DFT results

Compound	Symmetry	Method	Result
tetragonal ScGa2Al	P4/mmm, No. 123	r²SCAN	ratio of the two largest principal plasma energies (smaller/larger) 1; solar-weighted absorptance of a planar surface 36 %; visible light transmission (VLT) at 10 nm film thickness 9 %; plasmonic figure of merit −ε′/ε″ at 250 nm 0.55; R(250 nm) 59 %; polarised reflectance contrast ΔR at 250 nm 2 points
rhombohedral PbBiTe2	R-3m, No. 166	r²SCAN	ratio of the two largest principal plasma energies (smaller/larger) 0.67; solar-weighted absorptance of a planar surface 30 %; visible light transmission (VLT) at 10 nm film thickness 9 %; plasmonic figure of merit −ε′/ε″ at 532 nm 0.94; R(532 nm) 77 %; polarised reflectance contrast ΔR at 532 nm 2 points